DFT results

According to r2SCAN, AlMn3Mg2S8 (space group #12) has a density of 3.07 g/cm³. At the r2SCAN level, Ag7Zn2InSb2 (space group Cmmm) shows a reflectance (450 nm) of 68 %, a reflectance (550 nm) of 65 %, a reflectance (633 nm) of 65 % and a reflectance (650 nm) of 65 %.